Calculated properties

(2×2)-O_hcp/Ru(0001) at θ_O = 0.25, surface Ru atom (bonded to 9 Ru, and to 2 C of the adsorbate; 1.2 Å below the adsorbate-free surface's top heavy atom) beside intact adsorbed CpH, at a coverage of 0.99/nm²; r²SCAN+rVV10 (remark: a bond of the surface opens); smallest bond length d(Ru–Ru): 2.57 Å; longest Ru–Ru bond length: 2.81 Å; minimum Ru–C bond distance to the adsorbed species: 2.17 Å; length of the longest ruthenium–carbon bond to the adsorbed species: 2.40 Å